Simulation summary

Task: estimate the hybrid DFT (HSE06) result for Al3As5B2(11-20) (No. 160) (d_slab = 7.5 Å).
Answer: E_surf 0.60 J m⁻²

Task: estimate the PET-OMAD-S (machine-learned potential) result for ordered CdS0.5Se0.5(11-20) (No. 156) (d_slab = 6.3 Å).
Answer: E_surf 0.35 J m⁻²

Q: What does DFT (r2SCAN) give for the (11-20) surface of CsClF6 (R-3) (7.9 Å film)?
A: The E_surf is 0.08 J m⁻².

Q: What does PET-OMat-S (machine-learned potential) give for CoMgO3(0001) (No. 148) (d_slab = 9.0 Å)?
A: The E_surf is 0.74 J m⁻².

Task: estimate the DFT (r2SCAN) result for Br5Cs2FRe(100) (No. 107) (d_slab = 7.5 Å) (remark: not the ground state).
Answer: E_surf 0.10 J m⁻²

Q: What does PET-OMat-S (machine-learned potential) give for the (110) surface of ScZrN2 (P4/mmm) (11.3 Å film)?
A: The E_surf is 1.21 J m⁻².

Task: estimate the r2SCAN+SOC result for Au6MgZn5(001) (No. 71) (d_slab = 6.6 Å) (remark: doubtful: it includes the strain energy of another functional's geometry).
Answer: E_surf 0.96 J m⁻²

Q: What does SevenNet-l3i5 (machine-learned potential) give for AlCuNi2(100) (No. 119) (d_slab = 7.1 Å)?
A: The E_surf is 2.06 J m⁻².

Task: estimate the DFT-PBEsol result for GaSb(0001) (No. 166) (d_slab = 14.2 Å).
Answer: E_surf 0.69 J m⁻²

Q: What does DFT-PBEsol give for Au6CuIn2(001) (No. 136) (d_slab = 6.0 Å)?
A: The E_surf is 1.12 J m⁻².

Q: What does HSEsol give for the (100) surface of HfPTe (Immm) (10.8 Å film) (remark: doubtful: it includes the strain energy of another functional's geometry)?
A: The E_surf is 1.33 J m⁻².

Task: estimate the PET-OMat-S (machine-learned potential) result for CoNi5(11-20) (No. 187) (d_slab = 7.3 Å).
Answer: E_surf 2.44 J m⁻²